Computed values

the C1 Mg2 Ni4 (001) surface in I41/amd (5.6 Å film) was studied in BLYP, where its calculated Eg equals 0.00 eV. A free-standing 2D crystal of Bi2 In1 Te4 in R-3m (1 layer) was studied in r2SCAN+D4, where its cleavage energy equals 0.28 J/m2. Within LDA, Si substituting for Ga (12-fold site) in YCu4Ga6 in P-6m2 (16.7% Si) is found to have an average DOS within approximately ±0.4 eV of the Fermi level of 0.294 states/eV per atom. Within r²SCAN, neutral Cu on the In site (CuIn) in Cu1 In3 La3 Rh2 in P31m (27-atom cell) is found to have an average outward movement of the atoms coordinating the defect site of -0.040 Å and a largest displacement of a host atom of 0.101 Å. Within PET-OMAD-S (machine-learned potential), Hg2 Mg1 S1 Se2 in Cmc21 is found to have a GH of 13.45 GPa, a VRH-averaged elastic modulus E of 37.08 GPa, a Poisson's ratio (Voigt–Reuss–Hill average) of 0.379, a longitudinal sound speed in the polycrystalline material of 3.277 km/s, a transverse acoustic velocity vT in polycrystalline form of 1.448 km/s and a Debye temperature from elastic constants of 163.1 K. Ge2 O8 Ta1 Y1 in I-4m2 was studied in DSH, where its calculated max. energy gap near EF equals 6.465 eV and its calculated electronic gap between occupied and empty levels equals 6.465 eV. Na incorporated on the Cu sublattice (NaCu) in L12 Au3Cu (1 in 8) was studied in optPBE-vdW, where its average DOS within approximately ±0.4 eV of the Fermi level equals 0.287 states/eV per atom. La6Co2Ni in P-31m was studied in mBEEF, where its average DOS within approximately ±0.2 eV of the Fermi level equals 0.982 states/eV per atom. Within DD-RSH-CAM, MgZnHfO4 in Imma is found to have a calculated max. energy gap near EF of 6.725 eV and a calculated electronic gap between occupied and empty levels of 6.725 eV. Co3 Mo2 Ni1 Si6 in Pm was studied in WC (remark: doubtful: it includes the strain energy of another functional's geometry), where its formation energy equals -0.41 eV per atom. Within r2SCAN+D3(BJ), the Mo7 Ta1 (10-10) surface in R-3m (6.4 Å film) is found to have a work function of 4.02 eV. Mg4 Pt2 Y1 in P42/mnm was studied in r²SCAN, where its average DOS within approximately ±0.4 eV of the Fermi level equals 0.490 states/eV per atom. 6H-zinc sulphide was studied in HSE, where its cell length a equals 3.835 Å and its cell parameter along the c axis equals 18.81 Å. In experiments on it, a = 3.82, c = 18.72 Å (6H). C6 Mo1 Si4 Zr1 in Pmm2 was studied in TASK, where its average DOS within approximately ±0.4 eV of the Fermi level equals 0.166 states/eV per atom. O4 Ta1 W1 in Pmn21 was studied in HSE, where its calculated Eg equals 0.00 eV. Within LDA, the Ca1 Y8 (110) surface in I4/mmm (15.0 Å film) is found to have an average DOS within approximately ±0.2 eV of the Fermi level of 1.978 states/eV per atom.